compound & system & functional & remark & result \\
\hline
bare monoclinic HfO2(-111) & C atom (bonded to 3 H and N; C-N 1.45 Å; one of 7 alike) of intact adsorbed Hf(NMe2)4, coverage 0.76 per nm² & r2SCAN ΔSCF on r2SCAN+rVV10 geometries & its lab check passed, but had no case like this & C 1s XPS peak position on a binding-energy scale zeroed at the adsorbate-free surface's vacuum level and calibrated with one measured line 290.46 eV \\
F/a-Al₂O₃ at 7.2 F atoms nm⁻² & C atom (bonded to 3 H and Ga; one of 2 alike) of intact adsorbed GaMe3, coverage 0.90 × 10¹⁴ cm⁻² & PBEsol ΔSCF on r2SCAN+rVV10 geometries & its lab check passed, but had no case like this; one small patch, and a learned potential made the glass; the surface is metastable, as it has a lower form; at best metastable, as a reacted form is lower; a bond of the surface opens & C 1s XPS peak position on a binding-energy scale zeroed at the adsorbate-free surface's vacuum level and calibrated with one measured line 289.98 eV \\
dehydrated a-SiO₂ surface carrying free OH groups (1.4 per nm²) alongside strained, exposed Si atoms & C atom (bonded to 3 H and C) of intact adsorbed MeCHO, coverage 0.69 × 10¹⁴ cm⁻² & HSE06 ΔSCF on r2SCAN+rVV10 geometries & its lab check passed, but had no case like this; one small patch, and a learned potential made the glass; the surface is metastable, as it has a lower form; at best metastable, as a reacted form is lower; less sure, as electrons probably drifted into a level that the hole pulls down & C 1s XPS peak position on a binding-energy scale zeroed at the adsorbate-free surface's vacuum level and calibrated with one measured line 292.10 eV \\
bare Ru(0001) & C atom (in CH3; bonded to 3 H, and to 3 Ru of the surface) of reacted AlHMe2 (split into CH4Al (on Ru) and CH3 (on Ru)), coverage 0.99 per nm² & r2SCAN ΔSCF on r2SCAN+rVV10 geometries & its lab check passed, but had no case like this; other products may be lower & EB(C 1s) (EF = 0, calibrated to one experimental line) 284.08 eV \\
Mo(110), with half a layer of O in threefold hollows (2×1) & C atom (in C5H7O2; bonded to 3 H and C; one of 2 alike) of reacted acetylacetone (enol) (split into C5H7O2 (on Mo) and H (on Mo)), coverage 0.89 per nm² & RPBE ΔSCF on r2SCAN+rVV10 geometries & its lab check passed, but had no case like this; other products may be lower & EB(C 1s) (EF = 0, calibrated to one experimental line) 285.20 eV \\
Si(100)-(2×1), with one OH and one H on each dimer, and every OH on the same side of the row & C atom (bonded to H, 2 C and Mg; one of 10 alike) of intact adsorbed MgCp2, coverage 0.85 per nm² & r2SCAN ΔSCF on r2SCAN+rVV10 geometries & its lab check passed, but had no case like this & C 1s XPS peak position on a binding-energy scale zeroed at the adsorbate-free surface's vacuum level and calibrated with one measured line 288.22 eV \\
clean C54-TiSi₂(001) slab & C atom (bonded to 2 F and C) of intact adsorbed hexafluorobutadiene, coverage 0.64 × 10¹⁴ cm⁻² & RPBE ΔSCF on r2SCAN+rVV10 geometries & its lab check passed, but had no case like this; the thin slab distorts; the surface is metastable, as it has a lower form; at best metastable, as a reacted form is lower & EB(C 1s) (EF = 0, calibrated to one experimental line) 288.88 eV \\
pristine Rh(111) & C atom (bonded to 3 H and N; one of 6 alike) of intact adsorbed HfCp(NMe2)3, coverage 1.01 × 10¹⁴ cm⁻² & RPBE ΔSCF on r2SCAN+rVV10 geometries & its lab check passed, but had no case like this & EB(C 1s) (EF = 0, calibrated to one experimental line) 285.40 eV \\